Calculated properties

crystal; space group; theory; remark; ω_max(Γ) [cm-1]
Ba4Fe; No. 221; PBEsol; without LO-TO splitting; 103